Compound, Symmetry, Case, Theory, Remark, Result
Sc4SbS3, P6_3/mmc, -, HSE06, -, density of states within about 0.4 eV of the Fermi level 0.396 states/eV per atom
Nb2Pt3, Immm, -, PET-MAD-S 1.6 (machine-learned potential), without LO-TO splitting, highest zone-center phonon frequency 207 cm-1
Nb5W4Mo, P4/mmm, "(110) surface, 4.5 Å film", HSE06, doubtful: it includes the strain energy of another functional's geometry, surface energy 3.04 J/m2
In2Ga5AlP8, P3m1, "neutral antisite In on the Ga sublattice (site 3 of 5), periodic cell with 48 atoms", r2SCAN, -, mean outward shift of the defect site's first shell of neighbours 0.143 Å; largest shift of a host atom 0.172 Å